Compound; Space group; Case; Method; Remark; Result
Y2NiGe6; Amm2; (010) surface, 4.0 Å film; DFT-r2SCAN; -; surface energy 1.0 J/m2
orthorhombic BaSi2; Pnma; F substituting for Si (site 1 of 3), 3.12% F; DFT-PBEsol; doubtful: the result may have an error that comes from the set-up or the analysis; largest spin moment on one atom 0.092 μB
tetragonal Ni2Zr2Sc(100) surface; P4/mbm; 10.9 Å film; HSE12s; doubtful: it includes the strain energy of another functional's geometry; surface energy 1.6 J/m2
orthorhombic Ga2InZnBa(100) surface; Imm2; 11.3 Å film; DFT-PBEsol; doubtful; density of states within about 0.2 eV of the Fermi level 0.456 states/eV per atom
RhCoNi4Al6; Pmm2; neutral Ni vacancy (site 2 of 4), 24-atom cell, from the pure elements; DFT-r2SCAN; -; formation energy 0.9 eV
rhombohedral barium bismuthate; -; Na on the Ba site, 1 in 6; DFT-PBEsol; -; substitution energy 3.6 eV
nickel monosilicide (NiSi); -; thin film exposing the (001) face, about 8 Å thick; MGGAC; -; density of states within about 0.2 eV of the Fermi level 0.424 states/eV per atom
hexagonal Pt3SrSi2(10-10) surface; P63/mmc; 10.9 Å film; DFT-HSE06; doubtful: it includes the strain energy of another functional's geometry; surface energy 1.6 J/m2
rhombohedral Ga3In5P4As4; R3m; neutral P vacancy (site 2 of 4), 48-atom cell; DFT-r2SCAN; -; "mean outward shift of the defect site's first shell of neighbours -0.065 Å; largest shift of a host atom 0.727 Å"
monoclinic SrSbS2I(010) surface; P21/m; 7.9 Å film; DFT-r2SCAN; -; electron affinity 3.0 eV
orthorhombic CuBa2Ge3; Fmmm; neutral Ge vacancy (site 1 of 2), 24-atom cell; DFT-HSE06; -; density of states within about 0.4 eV of the Fermi level 0.294 states/eV per atom
monoclinic Bi2Ba2S5; C2/m; neutral S vacancy (site 2 of 3), 36-atom cell; DD-r2SCANH+SOC; -; "calculated widest gap near the Fermi level 0.906 eV; calculated gap between filled and empty levels 0.906 eV"
orthorhombic MgCaBa3; Cmcm; -; DFT-PBEsol; -; density of states within about 0.4 eV of the Fermi level 1.417 states/eV per atom
tetragonal PtRuW2; I4/mmm; -; PET-OMat-S (machine-learned potential); without LO-TO splitting; highest zone-center phonon frequency 227 cm-1
SiO2; P1; F substituting for O (site 7 of 8), 1 in 16; DFT-r2SCAN; -; "net spin moment of the cell 1 μB; largest spin moment on one atom 0.299 μB"
cubic NiCdCs2F6; Fm-3m; neutral F vacancy, 30-atom cell, from the pure elements; DFT-HSE06; "not the ground state; doubtful: it includes the strain energy of another functional's geometry"; formation energy 5.3 eV